With RPBE//rev-vdW-DF2, we obtain for *NiI2 → *NiI + *I over Ni(111) (remark: this method puts whole depositions too far uphill) a ΔE_rxn (species adsorbed separately) of 0.20 eV.
With optB88-vdW//rev-vdW-DF2, we obtain for the bond-breaking step that turns adsorbed CH3CH2CH2C into adsorbed CH3CH2CHC plus hydrogen adatom on Al/Rh-terminated RhAl(110) (remark: not checked against measurements) a ΔE_rxn (species adsorbed separately) of -0.19 eV.
With r2SCAN+rVV10//rev-vdW-DF2, we obtain for the reaction Ti(N(CH3)2)(NH3)* → Ti(N(CH3)2)(NH2)* + H* on N/Ti-terminated TiN(100) (remark: this method puts whole depositions too far uphill) a ΔE_rxn (species adsorbed separately) of -1.10 eV.
Calculations on the reaction MoO(acac)2* → Mo(acac)2* + O* on Mo(110) (acac: acetylacetonate) with rev-vdW-DF2 (remark: this method puts whole depositions too far uphill) yield a ΔE_rxn (species adsorbed separately) of -0.86 eV.
With r2SCAN+rVV10//rev-vdW-DF2, we obtain for the surface reaction SiHN(C(CH3)(NCH(CH3)2))(CH(CH3)2)(ads) → iPr-amd(ads) + SiH(ads) on Cu(111) (iPr-amd: N,N'-diisopropylacetamidinate) (remark: not checked against measurements) a ΔE_rxn (species adsorbed separately) of 0.24 eV.
Calculations on the etch step (*N)2(*NH)Si(NH2) + HF(g) → (*N)2SiF(NH2)···*NH2 (HF adding across the Si-N back bond (to *NH)) on a-Si3N4 surface at coverages of 4.3 nm⁻² for NH2 and 4.3 nm⁻² for NH (at the Si that starts bonded to N at 1.71, N at 1.71, N at 1.81 and N at 1.85 Å, 1.16 nm² cell) with rev-vdW-DF2//r2SCAN+rVV10 (remark: not checked against measurements; its edge-sharing tetrahedra may be unusually reactive; one patch of a glass that a learned potential made; one site of one small amorphous model; other bonds change too; the surface is metastable, as it has a lower form) yield a reaction energy from separated reactants to product of -2.64 eV.
With rev-vdW-DF2, we obtain for the reaction COH* → OH* + C* on Pt(111) (remark: not checked against measurements) a ΔE_rxn (species adsorbed separately) of 1.29 eV.
With r2SCAN+rVV10//rev-vdW-DF2, we obtain for the surface reaction Al(CH3CH(CH2)CH3)Br(ads) → AlBr(ads) + CH3CH(CH2)CH3(ads) on aluminum-terminated Al3Ta(110) (remark: this method puts whole depositions too far uphill; the surface itself rearranges) a ΔE_rxn (species adsorbed separately) of 0.82 eV.
Calculations on the reaction Al(CH3CH(CH2)CH3)(acac)* → Al(CH3CH(CH2)CH3)* + acac* on Al/Co-terminated CoAl(110) (acac: acetylacetonate) with optB88-vdW//rev-vdW-DF2 (remark: this method puts whole depositions too far uphill; the program warned about an electronic state) yield a ΔE_rxn (species adsorbed separately) of 0.69 eV.
With RPBE//rev-vdW-DF2, we obtain for the reaction SiF4* → SiF3* + F* on Ni-terminated δ-Ni2Si(100) (axes b < a < c) (remark: not checked against measurements) a ΔE_rxn (species adsorbed separately) of 0.05 eV.
With rev-vdW-DF2//r2SCAN+rVV10, we obtain for the reaction MoO2Cl2 → MoO2Cl* + Cl* at a full inhibitor layer of aniline (bound by aniline → C6H6N* + ½ H2; 2.0 per nm²) on clean W(110) (in-plane cell area 1.48 nm²) (remark: not checked against measurements) a ΔEr for forming the adsorbed products from the non-interacting reactants of -4.48 eV.
With r2SCAN+rVV10//rev-vdW-DF2, we obtain for the reaction cymene* + O* → cyclo[C(CH(CH2)(CH3))CHCHC(CH3)CHCH]* + OH* on Ru(10-15) (cymene: p-cymene) (remark: not checked against measurements) a ΔE_rxn (species adsorbed separately) of 0.01 eV.
Calculations on Ti(C2H5)I3* -> Ti(C2H4)I3* + H* on γ-TiAl(110) with Al termination with optB88-vdW//rev-vdW-DF2 (remark: this method puts whole depositions too far uphill) yield a ΔE_rxn (species adsorbed separately) of 0.06 eV.
With rev-vdW-DF2//r2SCAN+rVV10, we obtain for the reaction H* + H* → H2(g) (recombinative desorption) at neighbouring atoms of two dimers in one row (Ge-H and Ge-H) on H-covered Si(001)-2×1, with its top three layers of Ge (in-plane supercell area 2.36 nm²) (remark: not checked against measurements) an overall reaction energy, products separated of 1.20 eV.
With RPBE//rev-vdW-DF2, we obtain for N–O bond scission of NO* to N* + O* over Rh(211) (remark: not checked against measurements) a ΔE_rxn (species adsorbed separately) of -0.77 eV.
With PBE0-D3(BJ) on r2SCAN+rVV10 geometries, we obtain for the reaction Si-CH3 + H2S → Si-SH + CH4 of one molecule with one Si-CH3 bond in hydrogenated amorphous silicon carbonitride (SiCN:H) with 39% H (modelled as Si36N22C28H54) (mean over 3 typical bonds) (remark: the same calculation in r2SCAN+rVV10 missed its lab check on reaction energies; the glass is a bond-switching model) a reaction energy (relative to the gas-phase molecule and pristine glass, by-product in the gas phase, negative if exothermic) of -0.88 eV.
Calculations on the etch step (*Ge)GeF3 + HF(g) + H2O(g) → *GeH + GeF4(g) + H2O(g) (HF breaking the last Ge-Ge back bond, with H2O as the proton's relay; once the site has reacted with 2 HF) on H-terminated Ge(100)-(2×1) (one H per dimer atom) (A_cell = 1.28 nm²) with HSE06-D3(BJ)//r2SCAN+rVV10 (remark: not checked against measurements; may include the relief of strain in an etched pit) yield a relative energy of the separated products (separated reactants = 0) of 0.54 eV, a relative energy of the adsorbed product state (separated reactants = 0) of 0.31 eV and a total desorption energy of the two gaseous products of 0.22 eV.
Calculations on dissociation of adsorbed CH3CH2CHC into CH3CHCHC* and H* on Al-terminated Al3Ti(110) with r2SCAN+rVV10//rev-vdW-DF2 (remark: not checked against measurements) yield a ΔE_rxn (species adsorbed separately) of 0.31 eV.
Calculations on dissociation of adsorbed SiCl3CH2CHCH2 into SiCl2CH2CHCH2* and Cl* on Si-terminated CoSi2(111) with optB88-vdW//rev-vdW-DF2 (remark: not checked against measurements) yield a ΔE_rxn (species adsorbed separately) of -0.69 eV.
Calculations on the bond-breaking step that turns adsorbed AlHCl into adsorbed AlCl plus hydrogen adatom on Al/Ni-terminated NiAl(110) with rev-vdW-DF2 (remark: this method puts whole depositions too far uphill) yield a ΔE_rxn (species adsorbed separately) of -0.17 eV.
With rev-vdW-DF2//r2SCAN+rVV10, we obtain for the reaction Mo(MeCp)(CO)2(NO) → Mo(MeCp)(CO)(NO)* + CO (Mo(MeCp)(CO)2(NO) = dicarbonyl(methylcyclopentadienyl)(nitrosyl)molybdenum) at a full inhibitor layer of aniline (bound by aniline + OH* → C6H6N* + H2O; 4.5 per nm²), less one molecule per cell, on amorphous Al2O3 with 7.2 OH/nm² (in-plane cell area 1.11 nm²) (remark: not checked against measurements; one patch of a glass that a learned potential made; the slab has a lower form) an overall energy change of reaction from isolated reactants to isolated products of 2.24 eV.
Calculations on the elementary step IrF6* + H* → IrF5* + HF* on Ir(211) with r2SCAN+rVV10//rev-vdW-DF2 (remark: this method puts whole depositions too far uphill) yield a ΔE_rxn (species adsorbed separately) of -0.79 eV.
With optB88-vdW//rev-vdW-DF2, we obtain for adsorbed WO(OH)Cl2 + adsorbed H → adsorbed WOCl2 + adsorbed H2O on Si-terminated tetragonal WSi2(112) (remark: this method puts whole depositions too far uphill; the surface itself rearranges) a ΔE_rxn (species adsorbed separately) of 1.06 eV.
With r2SCAN+rVV10//rev-vdW-DF2, we obtain for the reaction CH3C* → CH3* + C* on Sc/Si-terminated ScSi(010) (axes c < a < b) (remark: not checked against measurements; the program warned about an electronic state) a ΔE_rxn (species adsorbed separately) of 0.38 eV.